In4PAs3 (space group R3m, no. 160), neutral In vacancy defect (Vac(In)) (site 4 of 4), 32 atoms/cell; DFT-PBE; avg. 1NN radial relaxation around the defect (+ outward, − inward) -0.230 Å; maximum change in position of a host atom 0.247 Å
YB6 (yttrium hexaboride) (space group Pm-3m, no. 221), neutral Y vacancy defect (Vac(Y)), 28 atoms/cell; DFT-PBEsol; avg. 1NN radial relaxation around the defect (+ outward, − inward) -0.009 Å; maximum change in position of a host atom 0.012 Å
Ga2Al2SnO8 (space group C2/m), neutral Al vacancy, 39-atom cell; DFT (r2SCAN); avg. 1NN radial relaxation around the defect (+ outward, − inward) 0.150 Å; maximum change in position of a host atom 0.281 Å
TaNb2WC2 (space group P3m1, no. 156), neutral C vacancy defect (Vac(C)) (next to 3 Nb and 3 Ta), 24 atoms/cell; DFT-PBE; avg. 1NN radial relaxation around the defect (+ outward, − inward) 0.029 Å; maximum change in position of a host atom 0.036 Å
VMoN2 (space group P-6m2), neutral V vacancy, 32-atom cell; DFT-PBEsol; avg. 1NN radial relaxation around the defect (+ outward, − inward) 0.042 Å; maximum change in position of a host atom 0.134 Å
YAl2 (yttrium dialuminide) (space group Fd-3m, no. 227), neutral Al vacancy defect (Vac(Al)), 48 atoms/cell; DFT (r2SCAN); avg. 1NN radial relaxation around the defect (+ outward, − inward) -0.004 Å; maximum change in position of a host atom 0.031 Å
CaNiZnP2 (space group I-4m2), neutral P vacancy, 25-atom cell; DFT-PBEsol; avg. 1NN radial relaxation around the defect (+ outward, − inward) -0.216 Å; maximum change in position of a host atom 0.720 Å
AlNb2 (space group P6_3/mmc, no. 194), neutral Al vacancy defect (Vac(Al)), 36 atoms/cell; DFT-PBEsol; avg. 1NN radial relaxation around the defect (+ outward, − inward) -0.213 Å; maximum change in position of a host atom 0.746 Å
kyanite (Al2SiO5), neutral O vacancy defect (Vac(O)) (site 5 of 10), 32 atoms/cell; DFT (r2SCAN); avg. 1NN radial relaxation around the defect (+ outward, − inward) -0.018 Å; maximum change in position of a host atom 0.067 Å
Cd3Hg2S3Se2 (space group R3m), neutral Se vacancy (next to 4 Cd), 40-atom cell; DFT (r2SCAN); avg. 1NN radial relaxation around the defect (+ outward, − inward) -0.301 Å; maximum change in position of a host atom 0.755 Å
NiCo2S4 (nickel cobalt sulfide) (space group I4_1/amd, no. 141), neutral antisite S on the Ni sublattice (S(Ni)), 28 atoms/cell; DFT-PBEsol; avg. 1NN radial relaxation around the defect (+ outward, − inward) 0.190 Å; maximum change in position of a host atom 0.227 Å
Hf4ZrN5 (space group R-3m), neutral N vacancy (site 1 of 3), 30-atom cell; DFT-PBEsol; avg. 1NN radial relaxation around the defect (+ outward, − inward) 0.045 Å; maximum change in position of a host atom 0.050 Å
Pb5S3Se2 (space group C2/m), neutral S vacancy (site 1 of 2), 30-atom cell; DFT (r2SCAN); avg. 1NN radial relaxation around the defect (+ outward, − inward) -0.068 Å; maximum change in position of a host atom 0.083 Å
TaNbSSe3 (space group P3m1), neutral Ta vacancy, 24-atom cell; PBE+D3(BJ); avg. 1NN radial relaxation around the defect (+ outward, − inward) -0.019 Å; maximum change in position of a host atom 0.084 Å
NiBi2SnO6 (space group R3, no. 146), neutral Bi vacancy defect (Vac(Bi)) (site 2 of 2), 30 atoms/cell; DFT-PBEsol; avg. 1NN radial relaxation around the defect (+ outward, − inward) 0.216 Å; maximum change in position of a host atom 0.408 Å
ZrTiO4 (zirconium titanate) (space group Pmma, no. 51), neutral Ti vacancy defect (Vac(Ti)), 48 atoms/cell; DFT-PBEsol; avg. 1NN radial relaxation around the defect (+ outward, − inward) 0.258 Å; maximum change in position of a host atom 0.491 Å
TaWSe3Te (space group P3m1, no. 156), neutral Te vacancy defect (Vac(Te)), 24 atoms/cell; rVV10; avg. 1NN radial relaxation around the defect (+ outward, − inward) -0.156 Å; maximum change in position of a host atom 0.188 Å
Sc2InN3 (space group C2/m, no. 12), neutral In vacancy defect (Vac(In)), 36 atoms/cell; DFT-PBEsol; avg. 1NN radial relaxation around the defect (+ outward, − inward) 0.099 Å; maximum change in position of a host atom 0.126 Å
Al3As2Sb (space group I-4m2, no. 119), neutral antisite As on the Sb sublattice (As(Sb)), 30 atoms/cell; DFT (r2SCAN); avg. 1NN radial relaxation around the defect (+ outward, − inward) -0.145 Å; maximum change in position of a host atom 0.146 Å
half-Heusler TiPtSn, neutral Sn vacancy defect (Vac(Sn)), 24 atoms/cell; DFT (r2SCAN); avg. 1NN radial relaxation around the defect (+ outward, − inward) 0.006 Å; maximum change in position of a host atom 0.025 Å
InAlN2 (space group P3m1, no. 156), neutral Al vacancy defect (Vac(Al)) (site 1 of 2), 32 atoms/cell; DFT-PBEsol; avg. 1NN radial relaxation around the defect (+ outward, − inward) 0.258 Å; maximum change in position of a host atom 0.291 Å
NiCuSi (space group F-43m, no. 216), neutral Cu vacancy defect (Vac(Cu)), 24 atoms/cell; DFT-PBEsol; avg. 1NN radial relaxation around the defect (+ outward, − inward) -0.679 Å; maximum change in position of a host atom 0.950 Å
Na4Mg4Sb3P (space group Cm, no. 8), neutral antisite Sb on the P sublattice (Sb(P)), 48 atoms/cell; DFT (r2SCAN); avg. 1NN radial relaxation around the defect (+ outward, − inward) 0.150 Å; maximum change in position of a host atom 0.216 Å
Ge2SiN4 (space group R3m, no. 160), neutral N vacancy defect (Vac(N)) (site 3 of 4), 28 atoms/cell; DFT-PBE; avg. 1NN radial relaxation around the defect (+ outward, − inward) 0.011 Å; maximum change in position of a host atom 0.033 Å